Within r2SCAN, the 193Ir Mössbauer spectrum of NbFeIrPt (I-4m2) is found to have an Ir isomer shift relative to Ir metal of 0.70 mm/s.
Na2PbP4O12 (P4/nbm) was studied in r2SCAN, where its distance to the convex hull equals 1 meV atom⁻¹, its cohesive energy per atom equals 5.07 eV atom⁻¹, its calculated density equals 3.85 g/cm3 and its ΔH$_f$ (incl. SOC) equals -2.285 eV atom⁻¹.
Within r2SCAN, TiPdCu4 (F-43m) is found to have a λ$_{dip}$ (reflectance) of 670 nm and a reflectivity at the bottom of the spectral dip of 50 %.
Within r2SCAN+rVV10, Sr5Sb2OS (P4/mmm) is found to have a bulk modulus of 46 GPa.
Y$_2$NiZn$_7$ (P$\bar{4}$m2) was studied in r2SCAN, where its small-sphere absorption in water over the 400–700 nm range equals 29 μm²/μm³ and its small-sphere absorption in water over the 700–1350 nm range equals 3.6 μm²/μm³.
Within r2SCAN, TlGa2F9 (P321) is found to have an effective mass of electrons in the (001) plane of 0.68 m_0 and a conduction-band effective mass along c of 0.66 m_0.
Within r2SCAN+rVV10, Rb$_3$Np$_3$ZrSe$_8$ (R$\bar{3}$m) is found to have a ⟨V$_{Bader}$⟩(Rb) of 28.8 Å3, a ⟨V$_{Bader}$⟩(Np) of 22.3 Å3, a ⟨V$_{Bader}$⟩(Zr) of 14.0 Å3 and a ⟨V$_{Bader}$⟩(Se) of 37.9 Å3.
Within r2SCAN, Ti$_4$Pd$_3$Pt (Pmmm) is found to have an unsigned on-site spin magnetic moment (Ti, w/ SOC) of 0.59 μ_B and a total spin moment M$_{spin}$ with spin–orbit coupling (SOC) of 3.11 μB per formula unit.
Sr$_3$Si$_8$P$_{14}$ (P2$_1$/c) was studied in r2SCAN, where its elastic stiffness constant C$_{44}$ equals 44.6 GPa, its elastic stiffness constant C$_{55}$ equals 30.8 GPa, its elastic stiffness constant C$_{66}$ equals 37.7 GPa, its elastic stiffness constant C$_{15}$ equals -3.4 GPa, its elastic stiffness constant C$_{25}$ equals -6.6 GPa and its elastic stiffness constant C$_{35}$ equals -1.8 GPa.
Cs$_2$GaVCl$_6$ (Fm$\bar{3}$m) was studied in r2SCAN+U+rVV10, where its V–Cl nearest-neighbor distance equals 2.40 Å, its Ga–Cl nearest-neighbor distance equals 2.82 Å and its Cs–Cl nearest-neighbor distance equals 3.70 Å.
Tb7CoI12 (R-3) was studied in r2SCAN+rVV10, where its ⟨V$_{Bader}$⟩(Tb) equals 19.1 Å3, its ⟨V$_{Bader}$⟩(Co) equals 30.4 Å3 and its ⟨V$_{Bader}$⟩(I) equals 46.8 Å3.
Within r2SCAN, Re3Pd (P63/mmc) is found to have a Re-site V$_{zz}$ of 11.1 ×10²¹ V/m², a Re-site field-gradient asymmetry parameter of 0.84, an unsigned quadrupole coupling constant (QCC) of Re of 521 MHz, a highest nuclear quadrupole resonance frequency of rhenium of 141 MHz, a Pd-site V$_{zz}$ of -1.46 ×10²¹ V/m² and a Pd-site field-gradient asymmetry parameter of 0.00.
Within r2SCAN, Rh$_5$Zn (P4/mmm) is found to have a mean net atomic charge of Rh from Bader analysis of -0.08 e and a mean net atomic charge of Zn from Bader analysis of 0.40 e.
Within r2SCAN, Sr$_2$AlGe$_3$ (Fmmm) is found to have a per-atom electron population of the occupied Al(3p) states of 2.4, an aluminum 3p band centre (filled states only, Fermi level at zero) of -3.45 eV, a per-atom electron population of the occupied Ge(4s) states of 1.4, a germanium 4s band centre (filled states only, Fermi level at zero) of -8.95 eV, a per-atom electron population of the occupied Ge(4p) states of 3.3 and a germanium 4p band centre (filled states only, Fermi level at zero) of -3.00 eV.
Ce$_2$HCl$_3$ (C2/m) was studied in r2SCAN+U, where its V/N equals 25.8 Å³ per atom.
AlPSe (C2/m) was studied in r2SCAN+rVV10, where its electron band mass equals 0.31 m_0.